DFT results

CaTlInPbBr6 [R3, No. 146]; DFT-LDA (remark: doubtful: it includes the strain energy of another functional's geometry); mixing energy relative to CaIn2PbBr6 and CaTl2PbBr6 in the R3 structure -0.262 meV/atom
CuGa2AsSe2 [I-4m2, No. 119], germanium substitutional on arsenic (Ge_As), 1/9 substitution; DFT-LDA; calculated ε(lowest unoccupied) − ε(highest occupied) 0.000 eV
BaV2P4O14 [P-1, No. 2]; HSE12s; calculated ε(lowest unoccupied) − ε(highest occupied) 4.310 eV; maximum site-projected spin moment 1.655 μB
Rb2CaNiF6 [Fm-3m, No. 225], neutral calcium-on-rubidium antisite defect (Ca_Rb), relative to the pure elements, supercell of 30 atoms; HSE06 hybrid DFT (remark: doubtful: it includes the strain energy of another functional's geometry); formation enthalpy 0.50 eV
(0 0 1) RbAuSeS2 surface [C2/c, No. 15], film 13.7 angstroms in thickness; DFT (PBEsol); IP 4.93 eV
HfTa3Si2 [Fmm2, No. 42]; PET-OMAD-S (machine-learned potential); ΔE_f -0.65 eV/atom
Ta8Nb3 [C2/m, No. 12]; PET-OMat-S (machine-learned potential); mean atomic volume 18.3 Å³ per atom
La2Mn3RhP4 [P-4m2]; r2SCAN meta-GGA; cell parameter a 3.927 angstrom; lattice parameter c 10.73 angstrom
Ca4In3 [R-3]; r2SCAN meta-GGA; density of states within about 0.4 eV of the Fermi energy 0.470 states/eV per atom
NiSnBi, (11-20) film, about 8 Å thick (on the ordered crystal's own axes), with In for the outermost Sn; DFT (PBEsol); calculated energy gap 0.00 eV
Sc2Cu2Hf2AsS7 [Pmc21, No. 26], far configuration; HSE06 hybrid DFT; calculated largest energy gap near the Fermi level 0.336 eV; calculated ε(lowest unoccupied) − ε(highest occupied) 0.000 eV
Nb3B4 [C2/m, No. 12], aluminum substitutional on boron (Al_B) (3-fold site), 1/20 substitution; r2SCAN meta-GGA; substitution energy 3.33 eV
Sc2NiPtSe7 [Imma, No. 74]; r2SCAN meta-GGA; ΔE_f -0.95 eV/atom
CoNi2Ir [P4/mmm, No. 123]; r2SCAN meta-GGA; density of states within about 0.4 eV of the Fermi energy 0.871 states/eV per atom; spin polarization near E_F -47.45 %; maximum site-projected spin moment 2.164 μB
Mg4TeS3O16 [P-43m, No. 215]; DFT (PBEsol); ΔE_f -1.86 eV/atom
Rh2Cu5 [P-1], neutral Rh vacancy, 28-atom cell; HSE06 hybrid DFT; density of states within about 0.4 eV of the Fermi energy 0.492 states/eV per atom
TlCoCl3 [P63/mmc]; HISS; calculated largest energy gap near the Fermi level 3.980 eV; calculated ε(lowest unoccupied) − ε(highest occupied) 3.980 eV; maximum site-projected spin moment 2.727 μB
Pb2SO5 [C2/m, No. 12]; sX-LDA; calculated energy gap 3.90 eV
Sr3NiAu [C2/m, No. 12]; PET-OMat-S (machine-learned potential); ΔE_f -0.33 eV/atom
Ga2Te5 [Cmc21]; PET-OMat-S+D3(BJ) (machine-learned potential); min. optical phonon freq. at Γ (imag. as negative) 20.48 cm-1
ZrTiSn, film with its surfaces parallel to the (001) planes, film thickness ~8 Å, plane indexed on the ordered lattice; HSE12 (remark: doubtful: this k-mesh is coarse for a metal); work function Φ 3.22 eV
CoTeBr [C2/m, No. 12], two-dimensional (2D) nanosheet, 2 ML; r2SCAN+rVV10; IP 5.40 eV
Nb2VNi [Ama2, No. 40]; SevenNet-0 (machine-learned potential); compression modulus 192 GPa
BaPdCuSb2 [P4/nmm, No. 129]; PET-MAD-S 1.6 (machine-learned potential) (remark: without LO-TO splitting); highest Γ-point phonon frequency 160 cm-1
BaGa3 [P63/mmc]; DFT (PBEsol); density of states within about 0.2 eV of the Fermi energy 0.563 states/eV per atom
(1 1 0) NbMoCr2C2 surface [P4mm, No. 99], film 4.3 angstroms in thickness; TM; work function Φ 4.37 eV
TaMoS4 [P-6m2, No. 187], neutral tantalum-on-molybdenum antisite defect (Ta_Mo), calculated in a cell of 24 atoms; r2SCAN+D3(BJ); density of states within about 0.4 eV of the Fermi energy 0.447 states/eV per atom
Ti3Al2 [R-3m, No. 166], tantalum substitutional on titanium (Ta_Ti) (next to 6 Al and 8 Ti), 1/21 substitution; r2SCAN meta-GGA; substitution energy 0.45 eV
(1 0 0) zirconium monosulfide surface [P4/nmm, No. 129], film 8.9 angstroms in thickness; r2SCAN+SOC; E_surf 1.31 J m-2
Ta2NbC3 [P-3m1, No. 164], neutral niobium vacancy (V_Nb), calculated in a cell of 48 atoms; r2SCAN meta-GGA; density of states within about 0.4 eV of the Fermi energy 0.294 states/eV per atom
4H-Ag [P63/mmc]; DFT-LDA; density of states within about 0.4 eV of the Fermi energy 0.282 states/eV per atom
(0 1 0) Ti2Al surface [Pnma, No. 62], film 9.0 angstroms in thickness; r2SCAN meta-GGA; work function Φ 4.41 eV